Calculations on ABC-type thermal ALD of Ru on Ru(0001) (A = Ru(cod)(CO)3, B = O2, C = H2) (doses: 10 Pa for 2 s then 100 Pa for 10 s then 100 Pa for 10 s, with 5 s purges, cod: 1,5-cyclooctadiene) with a mean-field microkinetic model on r2SCAN+rVV10//rev-vdW-DF2 (worse than guessing on published processes) (remark: this model missed its lab check; the model has no sink for the precursor's carbon, so any that stays limits growth; no growth of Ru, with solid RuO2 favoured; that may be false, as this functional puts deposition too far uphill) yield a net Ru growth per cycle (100 °C) of 0.00 atoms/nm².

With PBEsol ΔSCF on r2SCAN+rVV10 geometries, we obtain for a Cl atom (bonded to Ga of the surface) of reacted SiCl4 (split into Cl3Si (on As) and Cl (on Ga)) on clean GaAs(110) (adsorbate coverage of 0.74 per nm²) (remark: its lab check passed, but had no case like this; other products may be lower) a core-level Cl 2p3/2 binding energy (from the vacuum level of the adsorbate-free surface, calibrated to one measured line) of 202.90 eV.